DFT results

[BEEF-vdW] Al5N2P3 (space group No. 160), [11-20] axis strained uniaxially by -2.4%: total energy per atom referenced to zero strain = 4.265 meV/atom, uniaxial normal stress (compression negative) = -3.508 GPa